| compound | functional | remark | energy barrier for the surface reaction from the adsorbed initial state [eV] |
|---|---|---|---|
| the reaction MoO(Cp)* → MoO* + (Cp)* on Mo(111) | rev-vdW-DF2 | this method missed its lab check | 0.56 |
| ring-opening step cyclo[CCHCHCHCH]* -> CHCHCHCCH* on the Ru(101̄1) surface | RPBE//rev-vdW-DF2 | - | 0.47 |